LDA run on hexagonal diamond silicon (10-10) surface, 13.3 Å thick hydrogen-passivated film (remark: doubtful: it includes the strain energy of another functional's geometry) finished: surface energy relative to the bulk and H2 molecules = 0.013 J/m²
r2SCAN+D3(BJ) run on Sn2GeSi (R3m), (11-20) surface, 8.6 Å film, hydrogen-capped (remark: doubtful: it includes the strain energy of another functional's geometry) finished: surface energy relative to the bulk and H2 molecules = 0.470 J/m²
PBE run on SnSi2Ge3 (11-20) surface (P3m1, #156), 8.2 Å thick hydrogen-passivated film finished: surface energy relative to the bulk and H2 molecules = 0.196 J/m²
PBE+D3(BJ) run on SnSiGe2 (100) surface (Pmn21, #31), 10.3 Å thick hydrogen-passivated film (remark: doubtful: it includes the strain energy of another functional's geometry) finished: surface energy relative to the bulk and H2 molecules = 0.450 J/m²
LDA run on SnGe2 (11-20) surface (P-3m1, #164), 6.4 Å thick hydrogen-passivated film (remark: doubtful: it includes the strain energy of another functional's geometry) finished: surface energy relative to the bulk and H2 molecules = 0.206 J/m²
PBE run on zinc-blende SiGe (110) surface, 4.0 Å thick hydrogen-passivated film finished: surface energy relative to the bulk and H2 molecules = 0.221 J/m²
PET-OMat-S (machine-learned potential) run on SnGe (10-10) surface (P63mc, #186), 11.1 Å thick hydrogen-passivated film finished: surface energy relative to the bulk and H2 molecules = 0.308 J/m²
PBE run on Ge2Si3 (C2/m), (110) surface, 7.7 Å film, hydrogen-capped (remark: doubtful: it includes the strain energy of another functional's geometry) finished: surface energy relative to the bulk and H2 molecules = 0.230 J/m²
MACE-MPA-0 (machine-learned potential) run on Si3GeSn2 (100) surface (Imm2, #44), 4.1 Å thick hydrogen-passivated film finished: surface energy relative to the bulk and H2 molecules = 0.167 J/m²
SCAN run on GeSi5 (100) surface (Imm2, #44), 7.8 Å thick hydrogen-passivated film (remark: doubtful: it includes the strain energy of another functional's geometry) finished: surface energy relative to the bulk and H2 molecules = 0.157 J/m²
PBE+D3(BJ)+SOC run on SiSn (001) surface (Pmma, #51), 18.3 Å thick hydrogen-passivated film (remark: doubtful: it includes the strain energy of another functional's geometry) finished: surface energy relative to the bulk and H2 molecules = 1.036 J/m²
PBE run on cubic diamond (carbon), (110) slab, 8.8 Å thick hydrogen-passivated film finished: surface energy relative to the bulk and H2 molecules = -0.815 J/m²